Relaxed structures from a DFT study of these cases:
- C on O's site with added H near the interface of amorphous Al2O3 on amorphous InGaZn4O7
- C on O's site near the interface of amorphous Al2O3 on amorphous InGaZn4O7

They can include metastable forms and reference structures, such as a clean host or a free molecule. Learned potentials proposed many of the starting structures, and made any amorphous part.

A periodic cell (Al52CGa11In11O154Zn44, charge +2), relaxed in HSE06:
273
Lattice="11 0 0 0 11 0 0 0 25.5228" pbc="T T T"
Al 3.661 1.385 0.006
Zn 3.599 4.426 0.028
Zn 0.59 1.385 0.147
O 5.553 3.936 0.163
O 8.585 7.776 0.183
Al 10.72 4.616 0.332
Zn 2.264 7.01 0.379
Zn 10.54 7.924 0.404
Zn 5.118 8.681 0.369
Ga 6.679 0.521 0.504
O 7.029 9.752 0.581
In 7.599 5.849 0.654
O 3.229 8.875 0.778
Zn 8.642 2.344 1.393
O 3.008 5.626 1.425
O 6.035 7.225 1.413
O 3.967 1.902 1.672
O 10.446 1.581 1.79
O 7.779 4.016 2.046
O 6.895 1.387 2.111
O 10.867 4.499 2.119
O 0.883 7.616 2.086
In 7.744 8.465 2.114
In 5.742 3.212 2.232
Zn 4.48 6.546 2.346
Zn 1.367 5.713 2.553
O 8.697 6.62 2.579
Zn 2.365 8.914 2.596
Zn 10.656 10.914 2.732
Ga 3.048 0.983 2.996
O 9.519 9.367 2.963
O 1.655 10.71 2.994
Zn 0.319 2.81 3.14
O 4.899 4.893 3.27
Zn 10.462 7.673 3.476
In 8.921 4.835 3.636
O 3.786 7.911 3.605
O 6.941 9.58 3.647
O 4.378 0.02 3.806
Zn 6.298 0.635 3.825
O 2.163 2.45 3.776
O 5.498 2.539 4.342
O 1.934 5.452 4.438
Zn 5.252 8.961 4.416
In 3.452 3.873 4.527
Ga 8.626 9.996 4.61
O 10.172 3.397 4.677
O 10.241 0.169 4.762
Zn 5.742 5.745 4.81
O 0.929 8.407 4.814
O 9.937 6.329 5.047
Zn 2.599 7.291 5.043
Zn 1.039 10.373 5.006
O 7.551 5.015 5.278
O 7.631 0.407 5.364
O 6.328 7.383 5.559
Zn 4.214 0.522 5.675
In 0.349 4.839 5.723
O 8.89 8.636 5.847
Zn 9.352 1.549 5.896
Ga 8.096 6.854 5.922
O 4.594 4.65 6.027
In 6.388 3.234 6.149
O 2.344 0.244 6.151
O 4.957 9.739 6.182
In 10.756 7.966 6.513
O 1.669 3.579 6.726
O 3.21 7.669 6.834
Zn 6.55 10.766 6.872
O 5.313 1.452 7.023
Zn 1.424 1.658 6.986
O 8.11 2.441 7.145
Zn 5.294 8.11 7.198
Zn 2.789 9.582 7.285
O 0.453 6.17 7.44
O 10.613 1.434 7.59
O 0.789 9.336 7.586
O 8.579 6.808 7.769
Zn 4.582 5.128 7.894
O 6.132 4.004 8.177
Zn 2.193 6.852 8.222
O 6.689 9.582 8.399
Zn 4.112 1.198 8.544
Zn 9.598 2.793 8.539
O 5.528 6.733 8.524
Zn 10.943 10.753 8.52
Ga 1.832 3.829 8.558
Zn 6.853 2.288 8.719
Zn 7.199 5.566 8.78
O 3.763 10.293 8.835
O 2.43 2.108 8.916
Zn 10.126 5.694 8.908
O 3.005 5.145 9.038
In 8.199 8.408 9.16
O 8.693 4.396 9.328
O 0.303 4.026 9.528
O 9.427 10.038 9.626
O 5.598 1.336 9.897
O 2.177 7.696 9.928
Zn 5.583 10.202 9.993
O 8.469 1.942 10.133
O 1.037 10.911 10.185
O 10.201 7.02 10.348
Zn 5.446 7.277 10.364
O 7.426 7.015 10.505
In 2.756 9.592 10.53
Ga 8.391 0.21 10.695
In 1.918 1.665 10.957
Ga 8.259 3.638 11.004
Zn 3.362 5.194 10.993
Ga 0.859 7.218 11.06
O 4.638 8.849 11.16
O 7.113 10.092 11.249
O 6.476 3.821 11.315
Zn 10.745 9.993 11.272
Ga 5.301 2.384 11.376
O 3.554 3.198 11.372
Zn 0.172 4.324 11.509
O 3.237 0.25 11.71
Zn 8.841 6.816 11.835
O 4.766 6.181 11.869
O 9.32 4.826 11.977
O 1.562 5.728 12.011
O 0.336 2.464 12.107
O 0.705 8.653 12.148
O 9.432 0.027 12.243
Zn 6.167 5.192 12.715
O 5.437 1.405 12.947
Zn 4.727 7.963 12.93
Zn 7.597 9.61 13.048
Ga 9.875 1.607 13.055
O 8.271 2.537 13.18
Al 3.897 0.551 13.293
Zn 3.533 3.352 13.347
O 8.821 8.005 13.496
Al 2.017 6.193 13.767
O 3.027 7.644 13.809
O 2.781 1.698 13.941
O 5.177 4.082 13.928
Zn 9.009 4.359 13.875
Zn 10.763 8.412 13.869
O 6.277 8.438 14.128
O 7.54 5.615 14.178
Zn 1.129 2.576 14.289
O 4.147 10.116 14.299
Ga 6.829 1.916 14.395
O 2.538 4.626 14.355
O 10.777 1.174 14.522
O 10.662 3.93 14.575
O 0.568 6.782 14.571
O 7.11 10.887 14.633
O 1.097 9.68 14.703
Al 7.614 7.375 14.925
Al 2.746 9.061 14.855
C 5.668 3.502 15.095
Al 5.679 9.875 15.29
Al 0.204 10.903 15.588
Al 6.783 4.963 15.764
O 4.478 3.173 15.925
O 8.054 1.827 15.98
O 9.587 10.146 15.974
Al 2.931 4.305 16.139
Al 8.095 0.105 16.166
O 6.398 6.604 16.156
O 1.541 3.209 16.319
Al 10.873 3.931 16.277
O 2.477 6.106 16.328
Al 0.79 6.728 16.302
O 8.905 7.421 16.333
O 3.165 8.841 16.505
O 5.364 0.278 16.592
O 6.477 9.069 16.685
O 8.113 4.445 16.763
O 0.889 0.489 17.02
O 10.7 5.545 16.975
O 0.463 8.275 17.121
Al 9.748 8.789 17.101
Al 4.894 1.89 17.154
O 10.116 2.894 17.388
Al 8.23 2.725 17.507
Al 1.577 1.938 17.601
Al 8.985 5.77 17.61
Al 3.43 6.281 17.824
Al 6.38 7.524 17.753
Al 2.054 8.891 17.822
O 3.316 1.593 17.931
O 7.741 10.993 17.9
O 3.271 4.524 17.986
Al 6.079 10.323 18.027
O 6.262 2.666 18.063
O 5.046 6.498 18.434
O 7.743 6.651 18.579
O 2.45 7.381 18.682
O 9.567 9.476 18.723
O 2.301 10.184 18.942
O 1.21 2.905 19.042
O 5.803 8.853 19.012
O 8.827 2 19.121
O 9.307 4.714 19.14
Al 10.288 3.156 19.199
Al 8.979 0.212 19.284
O 5.195 0.32 19.349
Al 3.415 0.512 19.348
Al 2.609 4.091 19.625
Al 5.875 3.129 19.718
O 1.227 5.348 20.03
O 6.547 4.724 20.102
Al 5.292 5.949 20.115
Al 10.061 8.61 20.145
O 4.063 3.023 20.152
Al 8.216 5.689 20.159
O 0.779 8.506 20.242
O 10.727 0.334 20.302
Al 1.998 7.072 20.377
O 9.351 7.099 20.468
Al 1.246 10.246 20.492
O 3.665 5.546 20.612
Al 5.034 8.676 20.589
O 7.838 10.822 20.612
Al 6.208 0.386 20.924
O 2.508 0.524 20.873
O 10.573 3.113 21.005
O 3.332 8.357 21.016
O 6.082 2.125 21.168
O 5.906 7.218 21.182
Al 0.609 4.478 21.423
O 5.331 10.03 21.645
Al 10.801 1.499 21.715
O 9.599 9.256 21.723
Al 4.446 2.624 21.884
O 2.212 3.839 21.991
O 8.43 5.611 22.028
O 1.875 6.651 22.14
Al 9.077 7.344 22.212
Al 8.473 10.535 22.284
O 0.995 10.168 22.422
Al 3.333 5.352 22.49
Al 2.409 0.39 22.65
O 9.29 1.182 22.567
O 4.068 1.171 22.805
O 4.775 4.108 22.82
Al 3.034 8.089 22.777
O 6.88 0.359 22.99
O 1.126 1.694 22.964
O 10.828 4.887 22.971
O 7.679 7.991 23.012
O 4.267 6.84 23.145
Al 6.027 7.26 23.085
Al 9 4.636 23.341
O 10.486 7.538 23.297
O 7.599 3.436 23.401
Al 10.661 9.36 23.401
Al 5.112 10.582 23.392
Al 7.928 1.718 23.547
O 3.313 9.87 23.495
Al 0.864 6.389 23.665
Al 1.694 3.326 23.752
Al 6.091 4.268 24.009
O 9.005 9.994 23.95
O 2.329 5.122 24.071
O 5.791 8.896 24.086
O 6.588 5.926 24.21
O 1.984 7.894 24.221
Al 7.739 8.919 24.569
O 3.071 2.776 24.727
Al 2.158 9.603 24.999
O 5.084 0.421 25.097
O 0.448 3.218 25.092
O 9.111 4.776 25.125
O 0.343 9.56 25.111
O 8.019 1.521 25.268
O 2.212 0.365 25.446
O 0.391 6.178 25.427

A periodic cell (Al52CGa11In11O154Zn44, charge +2), relaxed in HSE06:
273
Lattice="11 0 0 0 11 0 0 0 25.5228" pbc="T T T"
Al 3.658 1.382 0.016
Zn 3.584 4.417 0.016
Zn 0.59 1.384 0.153
O 5.543 3.933 0.159
O 8.579 7.768 0.18
Al 10.719 4.608 0.321
Zn 2.258 7.016 0.391
Zn 10.536 7.925 0.378
Zn 5.117 8.675 0.373
Ga 6.679 0.518 0.499
In 7.592 5.843 0.648
O 7.027 9.748 0.583
O 3.231 8.875 0.785
Zn 8.643 2.342 1.392
O 3.01 5.62 1.419
O 6.04 7.217 1.415
O 3.969 1.909 1.678
O 10.447 1.581 1.798
O 7.778 4.017 2.047
O 6.895 1.386 2.107
O 10.872 4.494 2.11
O 0.891 7.615 2.08
In 7.75 8.464 2.113
In 5.741 3.213 2.231
Zn 4.481 6.539 2.343
Zn 1.369 5.708 2.55
O 8.71 6.626 2.586
Zn 2.372 8.912 2.606
Zn 10.674 10.918 2.746
Ga 3.056 0.98 3
O 9.526 9.373 2.963
O 1.665 10.708 3.014
Zn 0.328 2.812 3.14
O 4.906 4.894 3.28
Zn 10.468 7.674 3.467
In 8.927 4.836 3.634
O 3.797 7.905 3.61
O 6.949 9.572 3.655
O 4.393 0.015 3.801
Zn 6.313 0.629 3.819
O 2.171 2.448 3.784
O 5.502 2.535 4.347
O 1.943 5.451 4.436
Zn 5.258 8.956 4.426
In 3.461 3.872 4.532
Ga 8.64 9.995 4.61
O 10.186 3.405 4.676
O 10.259 0.169 4.775
Zn 5.746 5.75 4.821
O 0.946 8.404 4.805
Zn 1.058 10.37 5.033
O 9.944 6.332 5.051
Zn 2.613 7.287 5.051
O 7.558 5.017 5.278
O 7.643 0.405 5.365
O 6.34 7.382 5.58
Zn 4.244 0.53 5.665
In 0.359 4.848 5.723
O 8.908 8.639 5.848
Zn 9.371 1.546 5.905
Ga 8.114 6.859 5.921
O 4.601 4.647 6.039
In 6.402 3.239 6.147
O 2.378 0.262 6.158
O 4.954 9.731 6.195
In 10.778 7.977 6.509
O 1.686 3.59 6.729
O 3.226 7.662 6.843
Zn 6.566 10.742 6.866
O 5.349 1.442 7.02
Zn 1.434 1.672 6.96
O 8.139 2.461 7.136
Zn 5.318 8.098 7.224
Zn 2.83 9.585 7.287
O 0.471 6.183 7.44
O 0.814 9.377 7.545
O 10.641 1.447 7.6
O 8.588 6.814 7.771
Zn 4.572 5.102 7.914
O 6.131 3.986 8.192
Zn 2.216 6.856 8.24
O 6.718 9.546 8.383
Zn 4.132 1.194 8.525
Zn 9.618 2.812 8.547
Zn 10.995 10.77 8.539
Ga 1.827 3.834 8.561
O 5.506 6.708 8.557
Zn 6.878 2.263 8.694
Zn 7.192 5.582 8.749
O 2.483 2.142 8.947
Zn 10.113 5.709 8.885
O 3.803 10.291 8.852
O 2.999 5.142 9.079
In 8.253 8.423 9.187
O 8.669 4.418 9.327
O 0.272 4.025 9.493
O 9.472 10.069 9.638
O 5.621 1.312 9.874
O 2.159 7.748 9.921
Zn 5.628 10.16 9.977
O 8.461 1.964 10.128
O 1.109 10.937 10.198
O 10.187 7.032 10.33
Zn 5.474 7.196 10.426
O 7.438 7.032 10.499
In 2.809 9.607 10.558
Ga 8.448 0.238 10.729
In 2.017 1.689 10.985
Ga 8.237 3.666 10.99
Zn 3.357 5.14 11.04
Ga 0.843 7.247 11.041
O 4.675 8.806 11.171
O 7.176 10.076 11.228
Zn 10.808 10.052 11.296
Ga 5.33 2.338 11.355
O 3.628 3.187 11.501
O 6.48 3.789 11.45
Zn 0.175 4.339 11.479
O 3.271 0.25 11.785
Zn 8.825 6.78 11.827
O 9.325 4.817 11.97
O 1.549 5.744 11.975
O 4.765 6.105 11.961
O 0.459 2.517 12.112
O 9.517 0.113 12.242
O 0.675 8.65 12.165
O 5.607 1.292 12.868
Zn 4.702 7.91 12.943
Zn 5.921 4.934 12.969
Zn 7.519 9.459 12.994
Ga 10.03 1.67 13.078
O 8.352 2.491 13.151
Al 4.007 0.573 13.335
O 8.785 7.949 13.5
Zn 3.922 3.492 13.562
Al 1.971 6.185 13.735
O 2.992 7.627 13.803
Zn 8.975 4.384 13.862
Zn 10.733 8.407 13.874
O 3.052 1.825 14.037
O 6.23 8.364 14.145
Ga 7.077 1.587 14.188
Zn 1.321 2.631 14.237
O 7.453 5.553 14.168
O 2.508 4.62 14.329
O 4.164 10.092 14.296
O 0.002 1.162 14.47
O 10.608 3.83 14.504
O 0.502 6.737 14.527
O 7.145 10.727 14.611
O 1.096 9.63 14.737
Al 7.597 7.348 14.938
Al 2.752 9.046 14.854
C 5.355 3.682 15.139
O 5.742 2.339 15.239
Al 5.654 9.793 15.335
Al 0.227 10.893 15.598
Al 6.713 4.963 15.757
O 8.148 1.683 15.894
O 9.614 10.102 15.966
O 4.335 3.648 16.117
Al 10.792 3.843 16.21
Al 2.745 4.424 16.197
O 6.386 6.601 16.162
Al 8.079 10.968 16.191
O 1.475 3.204 16.296
O 2.405 6.19 16.323
Al 0.695 6.71 16.265
O 8.923 7.372 16.308
O 3.211 8.838 16.499
O 5.343 0.15 16.616
O 8.042 4.368 16.716
O 6.604 9.043 16.686
Al 4.945 1.894 16.914
O 10.647 5.469 16.903
O 0.894 0.485 17.034
O 0.458 8.244 17.123
Al 9.746 8.747 17.103
Al 8.194 2.611 17.449
O 10.055 2.852 17.365
Al 1.611 1.938 17.58
Al 8.951 5.688 17.584
O 3.374 1.607 17.825
Al 3.388 6.309 17.838
Al 6.379 7.497 17.765
Al 2.064 8.897 17.798
O 7.733 10.998 17.921
O 6.264 2.607 17.986
O 3.056 4.604 18.043
Al 6.077 10.308 18.055
O 5.029 6.453 18.413
O 7.739 6.609 18.555
O 2.463 7.429 18.71
O 9.547 9.454 18.712
O 2.308 10.204 18.906
O 1.185 2.869 19.033
O 5.779 8.814 18.991
O 8.799 1.979 19.118
O 9.301 4.694 19.121
Al 10.26 3.122 19.175
Al 8.977 0.2 19.295
Al 3.432 0.548 19.289
O 5.195 0.281 19.376
Al 5.862 3.083 19.642
Al 2.551 4.097 19.671
O 4.048 3.01 20.117
O 6.528 4.686 20.059
O 1.172 5.375 20.053
Al 8.206 5.666 20.142
Al 5.272 5.91 20.102
Al 10.052 8.602 20.139
O 0.768 8.518 20.232
O 10.713 0.324 20.286
Al 1.972 7.085 20.384
O 9.329 7.093 20.458
Al 1.253 10.255 20.453
O 3.644 5.539 20.62
Al 5.018 8.659 20.584
O 7.831 10.798 20.615
O 2.511 0.537 20.83
Al 6.201 0.367 20.936
O 10.545 3.1 20.993
O 3.32 8.366 21.027
O 6.088 2.117 21.123
O 5.89 7.188 21.164
Al 0.553 4.48 21.421
Al 10.797 1.489 21.702
O 9.596 9.247 21.72
O 5.35 9.991 21.659
Al 4.471 2.614 21.845
O 2.175 3.847 21.956
O 8.417 5.596 22.012
O 1.868 6.665 22.149
Al 9.068 7.333 22.203
Al 8.467 10.523 22.283
O 0.998 10.171 22.395
Al 3.318 5.35 22.479
Al 2.418 0.388 22.605
O 9.292 1.167 22.565
O 4.082 1.161 22.767
O 4.763 4.094 22.804
Al 3.027 8.088 22.783
O 1.133 1.686 22.944
O 6.873 0.362 22.983
O 10.801 4.888 22.976
O 7.669 7.979 23.003
O 4.26 6.834 23.146
Al 6.019 7.247 23.073
Al 8.976 4.632 23.341
O 10.479 7.534 23.293
O 7.586 3.425 23.399
Al 10.662 9.36 23.38
Al 5.109 10.574 23.391
Al 7.932 1.71 23.545
O 3.305 9.879 23.5
Al 1.693 3.31 23.731
Al 0.858 6.386 23.664
O 8.996 9.982 23.945
Al 6.075 4.256 24
O 2.318 5.103 24.055
O 5.79 8.886 24.092
O 6.586 5.912 24.198
O 1.984 7.893 24.233
Al 7.73 8.908 24.563
O 3.068 2.76 24.713
Al 2.157 9.608 25.005
O 5.081 0.424 25.093
O 0.445 3.208 25.078
O 9.103 4.766 25.126
O 0.34 9.566 25.093
O 8.024 1.514 25.267
O 0.387 6.173 25.424
O 2.211 0.359 25.494

A periodic cell (Al52CGa11In11O154Zn44, charge +1, net moment 1 μB), relaxed in HSE06:
273
Lattice="11 0 0 0 11 0 0 0 25.5228" pbc="T T T"
O 2.211 0.341 0.002
Al 3.649 1.368 0.037
Zn 3.605 4.41 0.047
Zn 0.569 1.337 0.167
O 5.548 3.902 0.169
O 8.58 7.777 0.183
Al 10.716 4.595 0.34
Zn 2.269 6.99 0.361
Zn 10.539 7.924 0.387
Zn 5.113 8.657 0.381
Ga 6.669 0.517 0.506
O 7.027 9.749 0.586
In 7.59 5.841 0.667
O 3.227 8.857 0.777
Zn 8.63 2.32 1.408
O 3.013 5.625 1.424
O 6.029 7.216 1.432
O 3.974 1.886 1.696
O 10.436 1.559 1.809
O 6.89 1.372 2.114
O 7.769 3.997 2.05
O 10.879 4.482 2.122
O 0.882 7.612 2.073
In 7.75 8.459 2.118
In 5.729 3.199 2.263
Zn 4.478 6.527 2.375
Zn 1.375 5.707 2.55
O 8.682 6.596 2.562
Zn 2.369 8.904 2.595
Zn 10.664 10.9 2.768
Ga 3.05 0.965 3.015
O 9.525 9.346 2.975
O 1.658 10.691 3.018
Zn 0.327 2.792 3.143
O 4.863 4.869 3.299
Zn 10.472 7.658 3.475
In 8.916 4.815 3.631
O 3.786 7.909 3.61
O 6.956 9.575 3.653
O 4.386 0.005 3.813
Zn 6.301 0.638 3.848
O 2.164 2.431 3.789
O 5.534 2.532 4.356
O 1.941 5.454 4.43
Zn 5.277 8.93 4.42
In 3.427 3.849 4.608
Ga 8.631 9.983 4.629
O 10.174 3.382 4.669
O 10.25 0.146 4.779
Zn 5.74 5.694 4.83
O 0.911 8.374 4.819
O 9.932 6.315 5.021
Zn 2.595 7.296 5.049
Zn 1.035 10.329 5.039
O 7.56 4.986 5.274
O 7.654 0.413 5.367
O 6.327 7.349 5.543
Zn 4.203 0.449 5.693
In 0.355 4.82 5.701
Zn 9.363 1.553 5.915
Ga 8.094 6.815 5.901
O 8.875 8.622 5.875
O 4.617 4.615 6.075
O 2.347 0.173 6.179
In 6.402 3.194 6.197
O 5.024 9.718 6.178
In 10.748 7.921 6.527
O 1.744 3.564 6.632
O 3.195 7.692 6.834
Zn 6.566 10.797 6.883
O 5.308 1.434 6.992
Zn 1.463 1.64 6.961
O 8.131 2.443 7.179
Zn 5.248 8.088 7.185
O 0.493 6.126 7.404
Zn 2.731 9.565 7.421
O 10.642 1.468 7.551
O 0.744 9.32 7.59
O 8.631 6.76 7.731
Zn 4.624 5.1 7.954
O 6.183 4.003 8.221
Zn 2.236 6.798 8.224
O 6.678 9.655 8.425
Zn 4.183 1.145 8.543
Ga 1.893 3.799 8.48
O 5.536 6.739 8.514
Zn 10.958 10.8 8.488
Zn 9.624 2.802 8.584
O 2.49 2.076 8.789
Zn 6.931 2.339 8.854
Zn 7.243 5.548 8.874
Zn 10.165 5.659 8.898
O 3.779 10.264 8.924
O 3.021 5.102 9.047
In 8.197 8.438 8.975
O 0.337 3.958 9.431
O 8.733 4.396 9.477
O 9.423 10.021 9.567
O 5.607 1.32 9.931
O 2.379 7.635 9.916
O 8.518 1.935 10.108
Zn 5.647 10.205 10.083
O 1.109 10.943 10.102
O 10.449 7.057 10.222
O 7.459 7.07 10.359
Zn 5.431 7.272 10.36
Ga 8.484 0.226 10.745
In 2.792 9.561 10.666
In 2.071 1.656 10.858
Zn 10.801 9.818 11.046
Zn 3.321 5.05 11.095
Ga 1.062 7.167 11.068
Ga 8.346 3.597 11.222
O 3.563 3.136 11.296
O 4.711 8.834 11.254
Ga 5.262 2.368 11.403
O 6.503 3.766 11.37
Zn 0.242 4.348 11.382
O 7.131 10.259 11.369
Zn 8.959 6.941 11.554
O 3.157 0.216 11.911
O 4.749 6.126 11.852
O 9.472 4.992 11.962
O 1.057 8.75 11.988
O 9.748 0.038 12.099
O 0.67 2.591 12.132
O 1.598 5.686 12.092
O 8.646 2.487 12.807
Zn 5.927 5.028 12.772
Ga 10.244 1.593 12.856
O 9.175 8.26 12.941
Zn 4.731 7.859 12.988
O 5.229 1.661 13.098
Zn 7.706 9.531 13.059
Al 3.897 0.491 13.457
Zn 10.929 8.658 13.64
Zn 9.8 5.582 13.791
O 2.99 7.537 13.859
Al 2.01 6.074 13.999
Zn 1.503 2.663 14.163
Zn 4.276 2.992 14.212
O 2.751 4.395 14.233
O 6.301 8.287 14.167
C 7.143 4.801 14.302
O 7.915 5.942 14.252
O 0.251 6.751 14.275
O 0.055 1.324 14.425
O 4.213 9.972 14.373
O 2.993 1.52 14.507
Ga 8.299 3.195 14.522
O 10.088 3.889 14.691
O 7.268 10.59 14.665
O 1.232 9.665 14.767
Al 2.839 8.913 14.95
Al 7.483 7.465 15.253
Al 5.795 9.814 15.289
Al 0.401 0.046 15.534
O 8.046 1.957 15.883
O 1.797 6.032 15.945
Al 8.178 0.23 15.989
O 5 3.244 16
O 9.065 7.832 15.994
O 9.765 10.447 15.978
Al 2.874 4.574 16.122
O 4.346 5.678 16.052
Al 0.203 6.824 16.11
O 1.472 3.337 16.235
Al 5.964 4.866 16.174
Al 10.78 3.943 16.286
O 6.726 6.476 16.458
O 5.399 0.184 16.578
O 3.202 8.409 16.593
O 6.447 8.92 16.725
O 10.225 5.563 16.84
O 0.986 0.605 17.008
O 7.533 4.243 17.05
Al 9.777 9.037 17.033
Al 4.986 1.833 17.088
O 0.4 8.302 17.084
O 9.945 2.975 17.397
Al 1.687 2.056 17.503
Al 3.589 6.516 17.476
Al 8.069 2.592 17.62
Al 8.65 5.434 17.725
O 7.799 0.038 17.754
O 3.387 1.63 17.88
O 3.092 4.723 17.914
Al 6.449 7.514 17.938
Al 1.984 8.695 17.869
Al 6.151 10.294 18.003
O 6.251 2.412 18.234
O 5.042 6.591 18.537
O 2.448 7.209 18.638
O 7.811 6.644 18.716
O 9.52 9.454 18.73
O 2.297 10.106 18.831
O 1.182 2.941 18.945
O 5.993 8.88 19.112
Al 3.392 0.442 19.234
O 8.845 1.92 19.164
Al 10.266 3.094 19.2
O 9.205 4.594 19.249
O 5.15 0.208 19.327
Al 8.983 0.161 19.284
Al 2.549 4.183 19.495
Al 5.792 3.121 19.765
O 3.988 3.121 20.117
O 6.483 4.712 20.131
O 1.183 5.298 20.078
O 0.795 8.459 20.132
Al 10.065 8.525 20.115
Al 5.226 5.944 20.164
O 10.727 0.281 20.278
Al 8.213 5.661 20.269
Al 2.065 6.97 20.351
Al 1.244 10.194 20.414
O 9.43 7.006 20.548
Al 5.059 8.669 20.603
O 7.788 10.816 20.586
O 3.595 5.59 20.666
O 2.505 0.472 20.787
Al 6.142 0.372 20.887
O 10.618 3.036 20.996
O 3.338 8.346 20.992
O 5.942 2.092 21.186
O 5.889 7.198 21.228
Al 0.625 4.397 21.456
Al 10.798 1.426 21.707
O 9.575 9.222 21.684
O 5.31 10.023 21.669
Al 4.285 2.657 21.87
O 2.231 3.775 22.069
O 8.377 5.606 22.103
O 1.851 6.655 22.15
Al 9.07 7.339 22.249
Al 8.436 10.503 22.256
O 0.992 10.111 22.355
O 9.271 1.146 22.54
Al 3.312 5.353 22.535
Al 2.396 0.343 22.583
O 3.996 1.173 22.795
O 4.748 4.109 22.831
Al 3.001 8.088 22.762
O 6.869 0.339 23.005
O 1.114 1.626 22.967
O 10.809 4.854 22.973
O 7.659 7.987 23.025
Al 6.003 7.252 23.115
O 4.236 6.849 23.177
O 10.472 7.536 23.327
O 7.591 3.405 23.409
Al 8.992 4.604 23.371
Al 10.657 9.354 23.38
Al 5.095 10.588 23.398
O 3.286 9.868 23.492
Al 7.926 1.683 23.551
Al 0.848 6.377 23.67
Al 1.682 3.279 23.789
O 9 9.978 23.922
Al 6.076 4.243 24.012
O 2.305 5.114 24.101
O 5.775 8.894 24.102
O 6.555 5.909 24.237
O 1.96 7.895 24.225
Al 7.73 8.923 24.573
O 3.051 2.76 24.77
Al 2.154 9.599 25.01
O 5.074 0.427 25.092
O 0.417 3.177 25.097
O 9.101 4.756 25.144
O 0.334 9.583 25.088
O 8.031 1.494 25.273
O 0.372 6.162 25.43
